Calculated properties

[HSE06] CoFeCl4 in P-42c: calculated bandgap = 3.39 eV
[HSE06] RuMnBi₂O₈ in Cmmm, orthorhombic: calculated bandgap = 0.00 eV
[HSE06] calcium hydrogen difluoride in Fddd, orthorhombic: calculated bandgap = 10.15 eV
[HSE06] YRh3 in R-3m: calculated bandgap = 0.00 eV; vs observed: YRh3 (CeNi3 type, P63/mmc): band gap = 0 eV (a metal, no gap)
[HSE06] FeAgOSe in P4/nmm, tetragonal: calculated bandgap = 0.49 eV
[HSE06] Ca2NiWO6 in P21/c: calculated bandgap = 4.28 eV
[r²SCAN] CrWB₂ in I4̄m2, tetragonal: calculated bandgap = 0.00 eV
[HSE06] La4SnS3 in I4/mmm: calculated bandgap = 0.00 eV
[HSE06] C₁₄H₁₄Cl₂N₂OZn in P1̄, triclinic: calculated bandgap = 2.65 eV
[HSE06] ZrHf₅C₆ in C2/m, monoclinic: calculated bandgap = 0.00 eV
[HSE06] Ti₃SrBa₂O₉ in Cmm2, orthorhombic: calculated bandgap = 3.32 eV
[r²SCAN] La8Zn2Ge in C2/m: calculated bandgap = 0.00 eV
[HSE06] Li₃RbS₂ in C2/m, monoclinic: calculated bandgap = 4.14 eV
[HSE06] Ti₂PuBa₃O₉ in P3̄m1, trigonal: calculated bandgap = 3.21 eV
[r2SCAN+rVV10] C₇H₅MgNO₅ in P2₁/c, monoclinic: calculated bandgap = 3.37 eV
[HSE06] Na2HfSi2O7 in P-1: calculated bandgap = 6.48 eV